clean (0001) surface of ruthenium, one impact of a neutral 25 eV Kr atom, incident along the normal, on a line that passes 0.77 Å from Ru at the top and 1.30 Å from Ru 2.0 Å below the top, slab at 0 K by r2SCAN molecular dynamics (remark: one trajectory, not a mean) → total kinetic energy of the atoms remaining at the end of the 580 fs trajectory 4.83 eV, end-of-run PE gain (after 580 fs) 5.72 eV, accumulated damping loss E<sub>damp</sub> to the surrounding solid at the last time step (t = 580 fs) 9.51 eV